Calculated properties

compound	space group	method	result
orthorhombic CsFe2F7	Cmmm	r2SCAN+U	formation energy -2.76 eV per atom
trigonal Ti2CCl2	P-3m1	rev-vdW-DF2	density 3.86 g/cm³; energy above competing phases -107 meV/atom; states at Fermi level 0.34 per eV per atom